Simulation summary

MnNiCo$_2$ in I4/mmm by SevenNet-0 (machine-learned potential) (remark: doubtful: it relaxed to a cell whose proportions differ from the given one's by over 8%) → lowest optical phonon at the zone centre (negative if imaginary) 137.2 cm⁻¹
ordered Ge$_{0.5}$Si$_{0.5}$O$_2$ in P$\bar{4}$2$_1$m, in the SnSiO$_4$ lattice by GGA-PBE → lowest optical phonon at the zone centre (negative if imaginary) 83.20 cm⁻¹
ordered Mg$_{0.75}$Cd$_{0.25}$O in Cm by MACE-MPA-0 (machine-learned potential) → lowest optical phonon at the zone centre (negative if imaginary) 64.17 cm⁻¹
zincblende Si$_{0.5}$Ge$_{0.5}$, uniaxial [111] strain of -1% by GFN1-xTB (tight binding) → lowest optical phonon at the zone centre (negative if imaginary) 333.6 cm⁻¹
Al$_4$InAsSb$_4$ in R3m by MACE-MPA-0 (machine-learned potential) → lowest optical phonon at the zone centre (negative if imaginary) 30.34 cm⁻¹
Fe$_6$GeAs in R$\bar{3}$m by PET-OMat-S (machine-learned potential) → lowest optical phonon at the zone centre (negative if imaginary) 125.2 cm⁻¹
ordered Al$_{0.75}$In$_{0.25}$P in P$\bar{4}$3m, under biaxial strain of +1% in the (001) plane by LDA → lowest optical phonon at the zone centre (negative if imaginary) 94.44 cm⁻¹
GaScO$_3$ in R32 by GGA-PBEsol → lowest optical phonon at the zone centre (negative if imaginary) 170.7 cm⁻¹, mean electronic relative permittivity 4.646, long-wavelength refractive index (mean over directions) 2.155, birefringence (extraordinary less ordinary index) -0.075
2H-SiC in P63mc, +1.5% biaxial strain in the (0001) plane by r²SCAN → lowest optical phonon at the zone centre (negative if imaginary) 270.8 cm⁻¹
FeTaSb in F$\bar{4}$3m, in the VFeSb lattice by GGA-PBEsol → lowest optical phonon at the zone centre (negative if imaginary) 215.4 cm⁻¹
InGaZnO4 in R3m, +2.4% biaxial strain in the (0001) plane by GGA-PBEsol → lowest optical phonon at the zone centre (negative if imaginary) 88.38 cm⁻¹
NbTa$_3$Hf$_2$N$_6$ in P$\bar{6}$m2 by SevenNet-l3i5 (machine-learned potential) → lowest optical phonon at the zone centre (negative if imaginary) 55.97 cm⁻¹
KScN2I2 in P4/mbm by optB88-vdW → lowest optical phonon at the zone centre (negative if imaginary) -69.59 cm⁻¹
Bi$_2$LiKO$_6$ in R32 by SevenNet-l3i5 (machine-learned potential) → lowest optical phonon at the zone centre (negative if imaginary) -175.1 cm⁻¹
ZnLi$_6$O$_4$ in P4$_2$/nmc by rigid-ion Morse (force field) → lowest optical phonon at the zone centre (negative if imaginary) 149.3 cm⁻¹
Al$_4$GaP$_4$As in R3m, pressurized to 8 GPa by r2SCAN+D4 → lowest optical phonon at the zone centre (negative if imaginary) 56.93 cm⁻¹, mean electronic relative permittivity 7.776, long-wavelength refractive index (mean over directions) 2.788, birefringence (extraordinary less ordinary index) -0.004
VTaK$_2$O$_6$ in Fm$\bar{3}$m by MACE-MPA-0 (machine-learned potential) → lowest optical phonon at the zone centre (negative if imaginary) -220.5 cm⁻¹
lithium aluminum hexahydride (Li$_3$AlH$_6$) in R$\bar{3}$, uniaxial [0001] strain of +1% by GGA-PBEsol → lowest optical phonon at the zone centre (negative if imaginary) 187.4 cm⁻¹, mean electronic relative permittivity 3.975, long-wavelength refractive index (mean over directions) 1.994, birefringence (extraordinary less ordinary index) -0.038
ReMoW$_2$S$_8$ in P$\bar{6}$m2 by GFN1-xTB (tight binding) (remark: doubtful: it relaxed to a cell whose proportions differ from the given one's by over 8%) → lowest optical phonon at the zone centre (negative if imaginary) 13.58 cm⁻¹
ytterbium dihydride (YbH$_2$) in Pnma, uniaxial [100] strain of +1% by GGA-PBEsol → lowest optical phonon at the zone centre (negative if imaginary) 72.03 cm⁻¹, mean electronic relative permittivity 4.779
NiSc in Pm-3m, +1.5% biaxial strain in the (001) plane by r²SCAN → lowest optical phonon at the zone centre (negative if imaginary) 194.3 cm⁻¹
RuV3O8 in Cmmm by CHGNet 0.3.0 (machine-learned potential) (remark: doubtful: it relaxed to a cell whose proportions differ from the given one's by over 8%) → lowest optical phonon at the zone centre (negative if imaginary) 90.13 cm⁻¹
ordered AlAs$_{0.75}$Sb$_{0.25}$ in R3m, pressurized to 2 GPa by GFN1-xTB (tight binding) → lowest optical phonon at the zone centre (negative if imaginary) -34.18 cm⁻¹
CoPd3Ge2Si2 in Pm by MACE-MPA-0 (machine-learned potential) → lowest optical phonon at the zone centre (negative if imaginary) 82.79 cm⁻¹
ordered Mg$_{0.5}$Zn$_{0.5}$O in P$\bar{4}$m2, under biaxial strain of +0.5% in the (001) plane by PET-MAD-S 1.6 (machine-learned potential) → lowest optical phonon at the zone centre (negative if imaginary) 191.1 cm⁻¹
Ti2Zr2MoC5 in R3m by MACE-MPA-0 (machine-learned potential) → lowest optical phonon at the zone centre (negative if imaginary) 65.04 cm⁻¹
ordered GeSe$_{0.4}$Te$_{0.6}$ in R$\bar{3}$m by PET-OMat-S (machine-learned potential) → lowest optical phonon at the zone centre (negative if imaginary) -102.6 cm⁻¹
CdPbSe$_2$ in P3m1 by GGA-PBEsol → lowest optical phonon at the zone centre (negative if imaginary) 11.07 cm⁻¹
wurtzite InN in P63mc, -3.6% biaxial strain in the (11-20) plane, other dimensions held by MACE-MPA-0 (machine-learned potential) → lowest optical phonon at the zone centre (negative if imaginary) 84.54 cm⁻¹
Ni$_5$Co$_6$Cu in P3m1 by EAM (force field) → lowest optical phonon at the zone centre (negative if imaginary) 33.99 cm⁻¹
GaAl in R-3m, -3% biaxial strain in the (0001) plane, other dimensions held by GGA-PBEsol (remark: doubtful: the k-mesh, or the interpolation on it, may be too coarse) → lowest optical phonon at the zone centre (negative if imaginary) 98.00 cm⁻¹
Co3LaB in Pm-3m by LDA → lowest optical phonon at the zone centre (negative if imaginary) 92.09 cm⁻¹